SrIrGe2 (Cmcm, #63)
functional: r2SCAN
worst-axis ρ0λ: 30.4 ×10⁻¹⁶ Ω m²

La5Ru2Ag2 (Cmce, #64)
functional: r2SCAN
worst-axis ρ0λ: 51.4 ×10⁻¹⁶ Ω m²

Ba2SrGe2 (Immm)
functional: r2SCAN
worst-axis ρ0λ: 327 ×10⁻¹⁶ Ω m²

VIr3Al2 (P4/mmm)
functional: r2SCAN
worst-axis ρ0λ: 18.6 ×10⁻¹⁶ Ω m²